| Crystal | System | Theory | Remark | Result |
|---|---|---|---|---|
| bare Cu(111) | reaction HfCl4 → HfCl3* + Cl* at a full inhibitor layer of (dimethylamino)dimethyl(octyl)silane (bound by SiMe2(nOct)(NMe2) → SiC12H28N* + ½ H2; 1.3 per nm²), 1.48 nm² cell | r²SCAN+rVV10 | not checked against measurements; the inhibitors move aside, over an unknown barrier | reaction energy from the separated reactants to the adsorbed products -0.88 eV |
| reaction SiF$_{2}$N(CH$_{3}$)$_{2}$* → SiFN(CH$_{3}$)$_{2}$* + F* on Ru/Si-terminated CsCl-type RuSi(110) | - | rev-vdW-DF2 | not checked against measurements | ΔE$_{rxn}$ (species adsorbed separately) 0.77 eV |
| reaction RuO(cymene)* → Ru(cymene)* + O* on Ru(0001) | cymene: p-cymene | RPBE//rev-vdW-DF2 | this method puts whole depositions too far uphill | ΔE$_{rxn}$ (species adsorbed separately) -0.52 eV |
| clean NiAl(110) surface | reaction MoO2Cl2 → MoOCl2* + O*, supercell area of 0.92 nm² | rev-vdW-DF2//r²SCAN+rVV10 | not checked against measurements; other bonds change too | reaction energy from the separated reactants to the adsorbed products -1.75 eV |
| reaction RuCp2* → Ru(Cp)* + (Cp)* on Al-terminated RuAl(100) | - | optB88-vdW//rev-vdW-DF2 | this method puts whole depositions too far uphill | ΔE$_{rxn}$ (species adsorbed separately) -1.99 eV |
| bare Mo(110) | reaction Ru(tmm)(CO)3 → Ru(tmm)(CO)2* + CO* (Ru(tmm)(CO)3 = tricarbonyl(trimethylenemethane)ruthenium), 1.12 nm² cell | r²SCAN+rVV10 | not checked against measurements | reaction energy from the separated reactants to the adsorbed products, with the surface annealed -5.91 eV |
| surface reaction BHOH_ads → BOH_ads + H_ads on single-crystal W(110) | - | r²SCAN+rVV10//rev-vdW-DF2 | not checked against measurements | ΔE$_{rxn}$ (species adsorbed separately) -0.24 eV |
| amorphous SiO2 with 4.1 OH per nm² | reaction O-[C5H13O2Si]* + Mo(NtBu)2(NMe2)2 → O-Mo(NtBu)2(NMe2)* + [C5H13O2Si]NMe2 (Mo(NtBu)2(NMe2)2 = bis(tert-butylimido)bis(dimethylamido)molybdenum) at a full inhibitor layer of trimethoxy(propyl)silane (bound by Si(nPr)(OMe)3 + H* → SiC5H13O2* + CH4O; 2.8 per nm²), less one molecule per cell,, 1.45 nm² cell | ωB97M-V//r²SCAN+rVV10 | not checked against measurements; one patch of a glass that a learned potential made; the slab has a lower form | reaction energy from the separated reactants to the adsorbed products 0.55 eV |
| reaction Rh(C2H4)(Cp)* → Rh(C2H4)* + (Cp)* on Si-terminated MnP-type RhSi(011) (axes b < a < c) | - | RPBE//rev-vdW-DF2 | this method puts whole depositions too far uphill | ΔE$_{rxn}$ (species adsorbed separately) -0.02 eV |
| CNH* → NH* + C* on the Si-terminated C49-TiSi$_{2}$(021) surface (a < c < b) | - | r²SCAN+rVV10//rev-vdW-DF2 | not checked against measurements | ΔE$_{rxn}$ (species adsorbed separately) -1.42 eV |
| elementary step Al(C$_{2}$H$_{5}$)$_{3}$I* + * → Al(C$_{2}$H$_{5}$)$_{3}$* + I* on θ-CuAl$_{2}$(001) with Al termination | - | optB88-vdW//rev-vdW-DF2 | this method puts whole depositions too far uphill | ΔE$_{rxn}$ (species adsorbed separately) -0.05 eV |
| amorphous Si3N4 | reaction Si-N + H2S → Si-SH + H-N of one molecule with one Si-N bond, at one 1.78 Å bond picked for a low transition state, with the attacked Si bonded to 4 N, and the leaving N to 3 Si at angles of 116° and 125° to the bond | PBE0-D3(BJ) on r²SCAN+rVV10 geometries | the same calculation in r2SCAN+rVV10 missed its lab check on reaction energies; a learned potential made the glass; other bonds change too; the molecule splits at another bond first; the attacked bond doesn't fully break | ΔE$_{rxn}$ (vs. free molecule + empty glass, negative = favourable) 1.89 eV |
| CHNH* → CH* + NH* over Ni-terminated δ-Ni$_{2}$Si (100) (b < a < c) | - | optB88-vdW//rev-vdW-DF2 | not checked against measurements | ΔE$_{rxn}$ (species adsorbed separately) 0.42 eV |
| dissociation of adsorbed Co(PF$_{3}$) into Co* and PF$_{3}$* on Co/Si-terminated CoSi(100) | - | RPBE//rev-vdW-DF2 | this method puts whole depositions too far uphill | ΔE$_{rxn}$ (species adsorbed separately) -0.07 eV |
| amorphous hydrogenated silicon carbide (a-SiC:H) containing 42 at.% hydrogen (Si$_{40}$C$_{44}$H$_{60}$ model) | reaction Si-Si + H2 → Si-H + H-Si of one molecule with one Si-Si bond, for one 2.41 Å bond taken as typical, between an attacked Si with 3 C and 1 Si nearest neighbours and a leaving Si with 3 C and 1 Si at 100°, 104° and 118° to the bond | PBE0-D3(BJ) on r²SCAN+rVV10 geometries | the same calculation in r2SCAN+rVV10 missed its lab check on reaction energies; the glass is a bond-switching model | ΔE$_{rxn}$ (vs. free molecule + empty glass, negative = favourable) 0.06 eV |
| surface reaction CHC(C)OH_ads → CHC(C)O_ads + H_ads on single-crystal Ir(211) | - | r²SCAN+rVV10//rev-vdW-DF2 | not checked against measurements | ΔE$_{rxn}$ (species adsorbed separately) -0.11 eV |